amorphous InGaO_x (In/Ga = 1/2), O atom (bonded to 2 In and 1 Ga; 2.94 Å from the defect) at interstitial H (charge -1; as a hydroxyl; nearest metals Ga at 2.4 Å, In at 2.7 Å, Ga at 2.8 Å, Ga at 3.1 Å and Ga at 3.2 Å) by r²SCAN (remark: such values missed their lab check; a learned potential made the glass; metals trap two of the electrons, and in HSE06 such forms are almost never as stable as charge +1; includes a lasting rearrangement of the glass) => ¹⁷O quadrupole coupling constant (C_Q) 5.38 MHz, asymmetry parameter η of the electric field gradient tensor 0.43
amorphous In-Ga-Zn-O (In:Ga:Zn = 5:1:6), O atom (bonded to 2 In and 2 Zn; 3.41 Å from the defect) at an O vacancy (charge +2; the missing O was bonded to 1 In and 2 Zn; nearest metals In at 2.2 Å, Zn at 2.7 Å, Zn at 2.8 Å, Zn at 2.8 Å and Zn at 3.0 Å) by r²SCAN (remark: such values missed their lab check; a learned potential made the glass; includes a lasting rearrangement of the glass) => ¹⁷O quadrupole coupling constant (C_Q) -3.51 MHz, asymmetry parameter η of the electric field gradient tensor 0.60
amorphous InGaO_x (In/Ga = 3/1), O atom (bonded to 3 In; 2.44 Å from the defect) at interstitial H (charge +1; as a hydroxyl; nearest metals Ga at 2.4 Å, In at 2.6 Å, In at 2.7 Å, In at 3.4 Å and In at 3.6 Å) by r²SCAN (remark: such values missed their lab check; a learned potential made the glass) => ¹⁷O quadrupole coupling constant (C_Q) 4.47 MHz, asymmetry parameter η of the electric field gradient tensor 0.36
a-Ga₂O₃, O atom (bonded to 3 Ga; 2.46 Å from the defect) at interstitial H (charge -1; as H on metal; nearest metals Ga at 1.5 Å, Ga at 2.4 Å, Ga at 3.1 Å, Ga at 3.2 Å and Ga at 3.3 Å) by LAK on r2SCAN geometries (remark: such values missed their lab check; a learned potential made the glass; usually not the lowest form at this charge) => ¹⁷O quadrupole coupling constant (C_Q) 6.38 MHz